Calculated properties

Zr2SnS6 (space group C2/m) by r²SCAN+rVV10 -> energy of formation -1.17 eV per atom
barium magnesium oxide (BaMgO2) (space group P4/nmm) by r2SCAN -> net moment 0.00 μB per atom
Cr-Mn-Ir-Pt compound Cr2Mn2Ir3Pt (space group P-4m2) by r2SCAN -> density 14.81 g/cm³, energy above competing phases 55 meV/atom, cohesive energy 5.44 eV/atom, states at Fermi level 0.65 per eV per atom
praseodymium copper oxide (PrCuO3) (space group Pnma) by r²SCAN+U -> energy of formation -2.21 eV per atom